DFT results

According to scalar-relativistic PBE0, an isolated pair of neutral B and Ti atoms (lowest electronic state found, relative to the separate atoms) (remark: not checked against measurements) has an interaction energy (1.4 Å apart) of 0.621 eV, an interaction energy (1.5 Å apart) of -0.474 eV and an interaction energy (1.6 Å apart) of -1.074 eV.

At the LC-ωPBE-D3(BJ)/SMD//B3LYP-D4 with no outer waters level, the aqueous conversion of [Ti(C4H5O4)(OH)3(H2O)] (distorted octahedral, singlet, ligand bound by 2 carboxyl O, protonated at carboxyl O) to [Ti(C4H5O4)(OH)3(H2O)2] (octahedral, singlet, ligand bound by 1 carboxyl O, protonated at carboxyl O) (balanced by liquid water; ligand, in any protonation state: succinate) (remark: not checked against measurements) shows a standard Gibbs energy change at 25 °C of 3.9 kJ/mol.

According to transition-state theory on optB88-vdW//r2SCAN+rVV10, the reaction Mo(NMe2)4 → C8H23MoN4* + H* (by C-H scission; Mo(NMe2)4 = tetrakis(dimethylamido)molybdenum) on bare (110) face of tungsten (1.13 nm² cell, gas at 10 Pa) (remark: r2SCAN+rVV10 missed its lab check on sticking probabilities; a lower, reacted state exists; other bonds change too; the adsorbed molecule has a nearly broken bond; with estimated vibrations) has a Arrhenius activation energy of the reaction from the adsorbed state (250 °C) of 0.51 eV and a log10 of the rate constant of the reaction from the adsorbed state in s⁻¹ (250 °C) of 8.1.

At the optB88-vdW//rev-vdW-DF2 level, the ligand-dissociation step Mo(cyclo[CCHCHCHCH])* ⟶ Mo* + cyclo[CCHCHCHCH]* at the Mo(321) surface (remark: this method puts whole depositions too far uphill) shows a reaction energy (each species adsorbed separately) of -0.08 eV.

At the DFT-r2SCAN level, a Zn atom (bonded to 4 O; 2.43 Å from the defect) at interstitial H (charge -1; as a hydroxyl; nearest metals Zn at 2.2 Å, Zn at 2.4 Å, Zn at 2.4 Å, In at 2.6 Å and Zn at 2.7 Å) in amorphous indium zinc oxide with an atomic In:Zn ratio of 1:3 (remark: such values missed their lab check; a learned potential made the glass; it may ionize in a larger cell; metals trap two of the electrons, and in HSE06 such forms are almost never as stable as charge +1; includes a lasting rearrangement of the glass; the sign means little, as η is near 1) shows a quadrupole coupling C_Q of ⁶⁷Zn of -16.4 MHz and a field-gradient asymmetry η of 0.91.

According to PBEsol (partly with r2SCAN force constants) + T-matrix and Boltzmann transport, a N dopant on an O site (NO) in monoclinic zirconium(IV) oxide (P21/c) (threefold O site, charge -1, no free-carrier scattering, 1e20 defects/cm³) (remark: the same calculation in r2SCAN missed its lab check on dopants that give free carriers; the defect's scattering is probably a little low; the host's anharmonic force constants fit less well than usual) has a mean phonon-defect scattering rate from the force-constant change alone (1.5 THz) of 0.20 ns⁻¹, a mean phonon-defect scattering rate from the force-constant change alone (2 THz) of 0.62 ns⁻¹, a mean phonon-defect scattering rate from the force-constant change alone (3 THz) of 5.5 ns⁻¹, a mean phonon-defect scattering rate from the force-constant change alone (4 THz) of 20 ns⁻¹, a mean phonon-defect scattering rate from the force-constant change alone (6 THz) of 16 ns⁻¹ and a mean phonon-defect scattering rate from the force-constant change alone (8 THz) of 18 ns⁻¹.

At the B2GP-PLYP-D3(BJ)//ωB97X-D3(BJ) level, gaseous C2F5 (name: pentafluoroethyl radical) (remark: not checked against measurements) shows a vertical ionization energy of 10.73 eV, a vertical electron affinity of 0.68 eV and an anion vertical detachment energy of 2.86 eV.

According to HSE06 + transition-state theory with r2SCAN prefactors, interstitial hydrogen in amorphous indium gallium oxide (In:Ga = 3:1) (180-atom sample no. 4) (remark: a learned potential made the glass; the activation energy is too high, to judge by measurements) has a log10 of the defect's diffusivity in cm²/s (charge +1, at 100 °C) of -15.2, a log10 of the defect's diffusivity in cm²/s (charge +1, at 200 °C) of -12.5, a log10 of the defect's diffusivity in cm²/s (charge +1, at 300 °C) of -10.7 and a log10 of the defect's diffusivity in cm²/s (charge +1, at 400 °C) of -9.4.

According to HSE06 ΔSCF on r2SCAN+rVV10 geometries, a C atom (in C9H17N2Zr; bonded to 3 H and N; one of 4 alike) of reacted ZrCp(NMe2)3 (split into C9H17N2Zr (on O) and C2H6N (on Si)) on surface of dried amorphous SiO2, with exposed Si atoms under strain and 1.4 free OH per square nanometre (coverage 0.69 per nm²) (remark: not checked against measurements; one small patch, and a learned potential made the glass; the surface is metastable, as it has a lower form; other products may be lower) has a core-level C 1s binding-energy shift (relative to C bonded to 3 H and N in gaseous ZrCp(NMe2)3) of 0.14 eV.

At the r2SCAN with HSE06 band edges + a hydrogenic model with r2SCAN's band mass level, interstitial Mg in ZnInGaO4 (R3m) (remark: a lower state may be missing; the host's gap may be too narrow) shows a transition level above valence band (+2/+1) of 2.92 eV, a transition level below conduction band (+2/+1) of 0.11 eV, a transition level above valence band (+1/0) of 3.00 eV and a transition level below conduction band (+1/0) of 0.03 eV.

At the RPBE//r2SCAN+rVV10 level, the reaction O(surface) + Cl2(g) → 2 Cl(surface) + 1/2 O2(g) on initially bare bixbyite Y2O3(111), after replacing 3.1 O per nm² by 2 Cl each (1.94 nm² cell) (remark: not checked against measurements; a rebuilt layer, which a real surface needn't reach) shows a mean reaction energy (from zero up to this coverage) of -1.70 eV.

According to HISS, interstitial O in amorphous Ga2O3 (at a site where it rests at charge 0 as a peroxide ion, with O bonded to Ga at 1.88 Å, Ga at 2.08 Å, and O bonded to Ga at 1.88 Å, Ga at 2.01 Å) (remark: a learned potential made the glass; not checked against measurements, and a related check on crystals missed; a single hole may be bound too weakly; one site in one model; a lower form of another sort isn't counted) has a transition level below conduction band (0/-1) of 1.91 eV, a transition level below conduction band (-1/-2) of 2.82 eV, a transition level above valence band (0/-1) of 2.81 eV and a transition level above valence band (-1/-2) of 1.89 eV.

According to DFT-r2SCAN, a S dopant on a Si site (SSi) in 4H-carborundum (on the quasi-cubic site of Si, net spin 0 μB at charge +2 and 1 μB at charge +1) (remark: the same atoms are lower as another defect; such energies were too low in their lab check) has a vertical photoionization energy (electron release from charge +1) of 2.16 eV and a vertical emission energy if radiative (hole capture at charge +1) of 0.44 eV.

According to DFT-r2SCAN, an O atom (bonded to 1 Ga and 3 Zn at 1.89 to 2.17 Å) in amorphous In-Ga-Zn oxide (In:Ga:Zn = 1:3:6) (defect-free, quenched sample 3) (remark: such values missed their lab check; a learned potential made the glass; the sign means little, as η is near 1) has a quadrupole coupling C_Q of ¹⁷O of -3.00 MHz and a field-gradient asymmetry η of 1.

At the DFT-HSE06 level, a Ca dopant on a Hf site (CaHf) in monoclinic hafnium(IV) oxide (net spin 1 μB at charge -1 and 0 μB at charge -2) (remark: one charge is never the lowest (negative U); the host also self-traps holes; from an extrapolated curve; such barriers missed their lab check, and real ones can be far lower) shows a classical capture barrier from the configuration-coordinate curves (hole capture at charge -2) of 0.00 eV and a Marcus capture barrier (hole capture at charge -2) of 0.01 eV.

According to r2SCAN-D4//ωB97X-D3(BJ), the gas-phase dissociative ionization e⁻ + TiCl(NH2)3 → TiCl(NH2)2⁺ + NH2 + 2 e⁻ (remark: not checked against measurements) has a thermochemical threshold energy at 0 K of 10.62 eV.

At the r2SCAN+rVV10 level, w-AlN:Y with Y at 25% of cation sites, filling adjacent (0001) cation layers successively (stress-free, Al36Y12N48 cell) shows an effective coordination number of Y of 3.7, a mean bond length of Y of 2.144 Å, an effective coordination number of Al of 4.0, a mean bond length of Al of 1.931 Å, an effective coordination number of N of 3.7 and a mean bond length of N of 1.964 Å.

At the ωB97M-V/SMD//B3LYP-D4 level, the third intermediate in the aqueous cleavage of the Si-O bond of Si(OH)3-OAl(OH)2(H2O) (a cluster model of a silicate of Al) by water (helped by H3PO4) (3 further explicit waters, etchant at 1 mol/L, associative path; at this point: adduct) shows a Si-O Wiberg bond order (bond to the leaving group) of 0.36, an intrinsic atomic orbital charge on the central Si of 1.88 e and an intrinsic atomic orbital charge on the leaving O of -0.87 e.

According to ωB97M-V//ωB97X-D3(BJ), the gas-phase dissociation GeMe(OMe)3⁺ → GeMe(OMe)2⁺ + OCH3 (remark: not checked against measurements) has a dissociation energy at 0 K of 1.27 eV.

According to DD-r2SCAN, Co on Al's site in wurtzite AlN (P63mc) (in its lowest form at each charge) (remark: not checked against measurements) has a transition level above valence band (0/-1) of 2.55 eV, a pressure coefficient of the transition level's height above the valence band (0/-1) of 15 meV/GPa and a pressure coefficient of the transition level's depth below the conduction band (0/-1) of 28 meV/GPa.

According to DD-PBE0 on r2SCAN+rVV10 geometries, the rutile phase of TiO2 ((100) film strained 50% of the way to the lattice of RhO2, space group Pnn2) (remark: not checked against measurements) has a calculated band gap of 2.99 eV.

According to ωB97X-D3(BJ), the gas-phase oxidative addition RhCp(CO) + H2 → RhH2Cp(CO) has a reaction entropy at 298 K and 1 bar of -131.0 J/(mol K) and a zero-point contribution to the reaction enthalpy of 20.9 kJ/mol.

According to DD-RSH-CAM, a Sn dopant on a Cd site (SnCd) in wurtzite cadmium monosulfide (P63mc) has a distance from the Sn atom to its nearest neighbour, S (charge +1) of 2.54 Å and a displacement of the Sn atom from the lattice site (charge +1) of 0.01 Å.

According to DFT-r2SCAN, a Ga atom (bonded to 4 O; 2.98 Å from the defect) at an O vacancy holding two H (charge +2; as one H on metal and a hydroxyl; the missing O was bonded to 2 Ga and 1 Zn; nearest metals Ga at 1.9 Å, Ga at 2.0 Å, Zn at 2.9 Å, Ga at 3.3 Å and Ga at 3.3 Å) in amorphous InGaZnO_x (In/Ga/Zn molar ratio 1/3/2) (remark: such values missed their lab check; a learned potential made the glass) has a quadrupole coupling C_Q of ⁷¹Ga of -13.5 MHz and a field-gradient asymmetry η of 0.08.

At the r2SCAN+rVV10 level, initially bare wurtzite ZnO(10-10), after adsorbing 0.7 HF per nm² (1.34 nm² cell) shows a highest occupied level of the slab (relative to vacuum) of -5.97 eV and a lowest unoccupied level of the slab (relative to vacuum) of -4.69 eV.

At the DFT-r2SCAN level, O at the Σ11 (113)[1-10] symmetric tilt grain boundary in fcc Cu (one solute atom per 0.85 nm²) (remark: only its sign was checked against measurements) shows a Rice-Wang change in the work of separation per solute atom (negative if embrittling) (solute at its most stable site on either fracture surface) of -1.25 eV and a change in the work of separation per area (solute at its most stable site on either fracture surface) of -0.24 J/m².

According to ωB97X-D3(BJ), the vapor-phase oxidative addition (OA) step Mo(CO)5 + H2O → MoH(OH)(CO)5 has a Hirshfeld charge on the Mo in the first reactant of 0.27 e, a O-H distance (reacting bond in the second reactant) of 0.96 Å, a O-H Mayer bond order (reacting bond in the second reactant) of 1.00 and a Hirshfeld charge on the O in the second reactant of -0.33 e.

At the r2SCAN-D4//ωB97X-D3(BJ) level, the gas-phase dissociative ionization e⁻ + Ge(SiCl3)Cl3 → Ge(SiCl3)Cl2 + Cl⁺ + 2 e⁻ (remark: not checked against measurements) shows a thermochemical threshold energy at 0 K of 16.78 eV.

At the DFT-HSE06 level, interstitial Fe next to interstitial H in diamond cubic Si (Fd-3m) (charge +1, spin 1, about Cs symmetry, nucleus: Si with 4 Si at 2.36 to 2.37 Å, 3.04 Å from the atom with the most spin) (remark: the isotropic part lacks core polarization) shows an isotropic ²⁹Si hyperfine coupling a of -10.4 MHz and an axial ²⁹Si hyperfine coupling b (A∥ = a + 2b) of -1.07 MHz.

According to HSE06-D3(BJ)//r2SCAN+rVV10, the reaction [C5H7O2]* + Hf(NMe2)4 → NMe2* + [C5H7O2]Hf(NMe2)3* (Hf(NMe2)4 = tetrakis(dimethylamido)hafnium) at a full inhibitor layer of acetylacetone (enol) (bound by Hacac + OH* → C5H7O2* + H2O; 3.6 per nm²), less one molecule per cell, on a-Al2O3 slab with 7.2 surface OH per nm² (1.11 nm² cell) (remark: not checked against measurements; one patch of a glass that a learned potential made; the slab has a lower form) has a reaction energy (from the separated reactants to the adsorbed products) of 0.56 eV.

At the DFT-PBEsol level, Mg-doped monoclinic HfO2 (P21/c) with Mg on 3.12% of cation sites and charge-compensating vacancies on 1.56% of O sites (clamped to the polar phase's (111) plane at +3% biaxial strain, in its own lowest orientation, one quasi-random Hf31MgO63 cell) (remark: not checked against measurements) shows a shortest edge of the pseudocubic cell of 4.959 Å, a middle edge of the pseudocubic cell of 5.121 Å and a longest edge of the pseudocubic cell of 5.319 Å.

According to B2GP-PLYP-D3(BJ)//ωB97X-D3(BJ), gaseous ScHEt2 (name: diethylhydridoscandium) (remark: not checked against measurements) has a vertical ionization energy of 8.29 eV, an adiabatic ionization energy of 7.52 eV, an adiabatic electron affinity (the anion is rearranged) of 0.44 eV and an anion vertical detachment energy (the anion is rearranged) of 0.79 eV.